Calculated properties

* Hf-doped anatase TiO$_{2}$ (6 Hf replacing Ti per 8 f.u.), stress-free C2/m structure, one SQS configuration: r2SCAN+rVV10 (remark: not checked against measurements) smallest of the lattice parameters a, b and c 3.932 Å, intermediate unit-cell dimension 3.934 Å, largest lattice constant 10.282 Å, volume per f.u. 39.76 Å^3, maximum atomic displacement from ideal positions 0.17 Å